Compound	Case	Theory	WBI of the Si–Ge bond to the leaving group	Intrinsic atomic orbital partial charge on the central silicon atom [e]	IAO partial charge of the leaving germanium atom [e]
intermediate in the aqueous oxidation of the Si-Ge bond of Si(GeH3)2(OH)-GeH3 (a cluster model of SiGe) by H2O2 with F⁻	3 further explicit waters, etchant at 1 mol/L, its parts already together, multistep oxidation; at this point: adduct	ωB97M-V/SMD//B3LYP-D4	0.91	0.82	0.16